Se at the N position (SeN) in aluminium nitride (AlN) (charge 0, spin 1/2, about Cs symmetry, nucleus: N with 4 Al at 1.88 to 1.89 Å, 1.89 Å from the atom with the most spin) was studied in DFT-HSE06, where its ¹⁴N isotropic hyperfine coupling constant equals 24.9 MHz, its ¹⁴N anisotropic hyperfine constant b (A∥ = a + 2b) equals 1.27 MHz, its C_Q(¹⁴N) equals -0.46 MHz, its electric field gradient asymmetry parameter equals 0.16, its spin density integrated over the atom's Voronoi cell equals 0.036 electrons and its s-projected spin magnetization within the atom's PAW sphere equals 0.008 electrons.
A N–F defect pair (NO–FO) in theta-aluminum(III) oxide (space group #12) (charge +1, spin 1/2, on the O site with 3 Al at a mean 1.83 Å and the O site with 3 Al at a mean 1.79 Å, about C1 symmetry, nucleus: N with 3 Al at 1.83 to 1.88 Å, part of the defect and with the most spin) was studied in PBEsol on HSE06 geometries, where its ¹⁴N isotropic hyperfine coupling constant equals 18.4 MHz, its ¹⁴N anisotropic hyperfine constant b (A∥ = a + 2b) equals 36.4 MHz, its C_Q(¹⁴N) equals 5.05 MHz and its spin density integrated over the atom's Voronoi cell equals 0.778 electrons.
Within DD-PBE0 on HSE06 geometries, a Zn–Mg defect pair (ZnGa–MgGa) in gallium mononitride (GaN) (charge -1, spin 1/2, about C1 symmetry, nucleus: N with 3 Ga at 1.92 to 1.94 Å and 1 Zn at 2.01 Å, 3.15 Å from the atom with the most spin) is found to have a ¹⁴N isotropic hyperfine coupling constant of 9.93 MHz, a ¹⁴N anisotropic hyperfine constant b (A∥ = a + 2b) of 7.07 MHz, a C_Q(¹⁴N) of 0.67 MHz and a spin density integrated over the atom's Voronoi cell of 0.136 electrons.
Within DD-PBE0 on HSE06 geometries, a vacancy–Si defect pair (VN–SiB) in h-boron nitride (at the measured lattice, charge +1, spin 1/2, about C2 symmetry, nucleus: N with 2 B at 1.44 to 1.47 Å and 1 Si at 1.71 Å, 2.83 Å from the atom with the most spin, mean of 2 alike) is found to have a ¹⁴N isotropic hyperfine coupling constant of 5.90 MHz, a ¹⁴N anisotropic hyperfine constant b (A∥ = a + 2b) of 1.51 MHz, a C_Q(¹⁴N) of 0.64 MHz and a spin density integrated over the atom's Voronoi cell of 0.023 electrons.